Computed values

La2ScZrPt2 [Ibam] by DFT-r2SCAN → compression modulus 85 GPa
LaOS [Cmce] by DFT-r2SCAN → compression modulus 93 GPa
Ir2GeSb [Pmc21] by DFT-r2SCAN → compression modulus 172 GPa
Sr3Mg3Zn8 [Immm] by DFT-r2SCAN → compression modulus 45 GPa
Mg3Pd4Al [I4/mmm] by DFT-r2SCAN → compression modulus 117 GPa
Ba3Mn2Ge4O14 [C2] by r2SCAN+U → compression modulus 93 GPa
Zr4CSe5 [C2/m] by DFT-r2SCAN → compression modulus 69 GPa
GdN [Fm-3m] by DFT-r2SCAN → compression modulus 159 GPa
Ti5VC3 [C2/m] by DFT-r2SCAN → compression modulus 203 GPa
C20H20I2N8 [P-1] by r2SCAN+rVV10 → compression modulus 14 GPa
PtHg4 [Im-3m] by DFT-r2SCAN → compression modulus 76 GPa
Ba8NiAgAu2 [P2/m] by DFT-r2SCAN → compression modulus 16 GPa
double perovskite Ba2MnWO6 [Fm-3m] by r2SCAN+U → compression modulus 135 GPa
Mg4PdGa3 [P4/mmm] by DFT-r2SCAN → compression modulus 64 GPa
LiBaYS3 [Cmcm] by DFT-r2SCAN → compression modulus 52 GPa
Mn3Pd7 [C2/m] by DFT-r2SCAN → compression modulus 157 GPa